an extra B atom in amorphous Cu50Ta50, relaxed from the largest voids, mean over sites by RPBE on r2SCAN geometries (remark: not checked against measurements; a learned potential made the glass) → solution energy with bulk boron as the reference state -0.44 eV, saddle-point solution energy of the lowest-barrier hop vs. bulk B 0.37 eV
gas-phase reaction BBr₂OH + H₂O → BBr(OH)₂ + HBr by ωB97M-V//ωB97X-D3(BJ) → ΔHr(T = 298 K) -65.3 kJ mol⁻¹, Gibbs free energy of the products relative to the reactants at 100 °C and 1 bar -59.7 kJ mol⁻¹, Gibbs free energy of the products relative to the reactants at 200 °C and 1 bar -58.2 kJ mol⁻¹, Gibbs free energy of the products relative to the reactants at 300 °C and 1 bar -56.7 kJ mol⁻¹, Gibbs free energy of the products relative to the reactants at 400 °C and 1 bar -55.3 kJ mol⁻¹